DFT results

Within DFT-r2SCAN, LaNiRuSn2 (P4/nmm) is found to have a density ρ of 8.464 g/cm3, a mean nearest-neighbour (NN) spacing of 2.718 angstrom, a lattice parameter along the a axis of 4.553 angstrom, a cell length c of 10.15 angstrom and a ⟨dNN⟩ (Ru site, 4-fold coordination) of 2.632 angstrom.

monoclinic AuCd2InSe4 (#8) was studied in DFT-r2SCAN, where its density ρ equals 6.227 g/cm3, its mean nearest-neighbour (NN) spacing equals 2.591 angstrom, its lattice parameter along the a axis equals 15.86 angstrom, its b lattice parameter equals 4.300 angstrom, its cell length c equals 7.530 angstrom and its lattice parameter β (conventional cell) equals 117.7 degrees.

monoclinic Cs3KAg2Sb2 (#6) was studied in DFT-HSE06, where its density ρ equals 4.513 g/cm3, its mean nearest-neighbour (NN) spacing equals 3.272 angstrom, its lattice parameter along the a axis equals 6.902 angstrom, its b lattice parameter equals 6.718 angstrom, its cell length c equals 7.421 angstrom and its lattice parameter β (conventional cell) equals 106.4 degrees.

orthorhombic MgZn3Se2Te2 (#35) was studied in DFT-r2SCAN, where its density ρ equals 4.946 g/cm3, its mean nearest-neighbour (NN) spacing equals 2.541 angstrom, its lattice parameter along the a axis equals 8.424 angstrom, its b lattice parameter equals 8.493 angstrom, its cell length c equals 5.947 angstrom and its ⟨dNN⟩ (Zn site, 4-fold coordination) equals 2.565 angstrom.

Within DFT-r2SCAN, monoclinic Ti3Co2RuSi3 (#8) is found to have a density ρ of 5.520 g/cm3, a mean nearest-neighbour (NN) spacing of 2.340 angstrom, a lattice parameter along the a axis of 13.00 angstrom, a b lattice parameter of 3.862 angstrom, a cell length c of 5.895 angstrom and a lattice parameter β (conventional cell) of 114.7 degrees.

orthorhombic In4Bi (#64) was studied in DFT-PBEsol, where its density ρ equals 7.666 g/cm3, its mean nearest-neighbour (NN) spacing equals 2.987 angstrom, its lattice parameter along the a axis equals 11.84 angstrom, its b lattice parameter equals 7.143 angstrom, its cell length c equals 6.844 angstrom and its shortest interatomic distance involving Bi equals 3.114 angstrom.

orthorhombic La3Cd2Sn2 (#71) was studied in DFT-r2SCAN, where its density ρ equals 6.694 g/cm3, its mean nearest-neighbour (NN) spacing equals 3.048 angstrom, its lattice parameter along the a axis equals 4.608 angstrom, its b lattice parameter equals 4.650 angstrom, its cell length c equals 20.35 angstrom and its ⟨dNN⟩ (Cd site, 3-fold coordination) equals 2.800 angstrom.

cubic ZrNi4Sb (#216) (ε_biax = +2.4% in the (001) plane) was studied in DFT-PBEsol, where its density ρ equals 9.099 g/cm3, its mean nearest-neighbour (NN) spacing equals 2.533 angstrom, its minimum first-shell distance around Sb equals 2.772 angstrom, its longest Sb–X distance (X = first-shell neighbor) equals 2.985 angstrom and its perpendicular strain ε⊥ along the (001) normal equals -2.982 %.